Q: What does DFT (LDA) give for MnFe4Al3 (P4/mmm) (remark: doubtful)?
A: The atomic volume is 11 Å^3/atom.